First-principles data

| Formula | Case | Method | Remark | Result |
|---|---|---|---|---|
| reaction Al(acac)(CH3)* → Al(CH3)* + acac* on Ni(111) | acac: acetylacetonate | RPBE//rev-vdW-DF2 | - | reaction barrier measured from the adsorbed reactant 1.11 eV |
| reaction Rh(acac)(CO)2* → Rh(acac)(CO)* + CO* on Rh(111) precovered with 5.1 O per nm² | 1.57 nm² cell, acac: acetylacetonate | optB88-vdW//rev-vdW-DF2 | the same calculation in rev-vdW-DF2 missed its lab check on clean surfaces' barriers | reaction barrier measured from the adsorbed reactant 0.48 eV; transition-state energy relative to the gas-phase reactant -2.15 eV; transition-state destabilisation relative to the clean surface, both energies referenced to the gas (positive = less stable) 0.87 eV |
| the reaction Al(CH2CHCH2)Cl2* → Al(CH2CHCH2)Cl* + Cl* on Al/Ni-terminated NiAl(110) | - | optB88-vdW//rev-vdW-DF2 | the same calculation in rev-vdW-DF2 missed its lab check; the top lies below the separated reactants or products | reaction barrier measured from the adsorbed reactant 0.36 eV; transition-state energy relative to the gas-phase reactant -1.59 eV |
| WOCl3(a) → WCl3(a) + O(a) on the Si-terminated (112) face of the tetragonal polymorph of WSi2 | - | optB88-vdW//rev-vdW-DF2 | the same calculation in rev-vdW-DF2 missed its lab check; the surface itself rearranges; the saddle has no imaginary mode on a rigid slab; further bonds break past the saddle | reaction barrier measured from the adsorbed reactant 0.26 eV |
| SiI4(a) → SiI3(a) + I(a) on the Si-terminated (112) face of the tetragonal polymorph of MoSi2 | - | optB88-vdW//rev-vdW-DF2 | the same calculation in rev-vdW-DF2 missed its lab check; an adsorbate has partly split; the saddle is mainly another motion than the bond's breaking | reaction barrier measured from the adsorbed reactant 0.61 eV |
| formation of CH2C(C)CH2* and H* from CH2C(CH)CH2* on the Mo/N-terminated β-Mo2N(001) slab | - | rev-vdW-DF2 | this method missed its lab check; the program warned about an electronic state | reaction barrier measured from the adsorbed reactant 0.19 eV |
| MoH2(ads) → MoH(ads) + H(ads) on the Mo(321) surface | - | optB88-vdW//rev-vdW-DF2 | the same calculation in rev-vdW-DF2 missed its lab check | reaction barrier measured from the adsorbed reactant 0.18 eV |
| splitting of chemisorbed MoOI3 into adsorbed MoOI2 and an iodine adatom on Si-terminated Mo3Si(110) | - | rev-vdW-DF2 | this method missed its lab check | reaction barrier measured from the adsorbed reactant 0.23 eV |
| CCCC* → 2 C2* on Si-terminated NiSi2(111) | - | RPBE//rev-vdW-DF2 | the surface itself rearranges | reaction barrier measured from the adsorbed reactant 0.76 eV |
| CHC(O)O(ads) → CC(O)O(ads) + H(ads) on the Ir(211) surface | - | r2SCAN+rVV10//rev-vdW-DF2 | the same calculation in rev-vdW-DF2 missed its lab check; the saddle has no imaginary mode on a rigid slab; the saddle is mainly another motion than the bond's breaking | reaction barrier measured from the adsorbed reactant 1.00 eV |
| the reaction SiHCl3* → SiCl3* + H* on Si-terminated CoSi2(111) | - | RPBE//rev-vdW-DF2 | the reactant is unbound in this method, so this means little | reaction barrier measured from the adsorbed reactant 0.72 eV |
| the reaction Co(CH2CHCH2)(CO)* → Co(CH2CHCH2)* + CO* on Co/Si-terminated CoSi(100) | - | rev-vdW-DF2 | this method missed its lab check | reaction barrier measured from the adsorbed reactant 0.35 eV |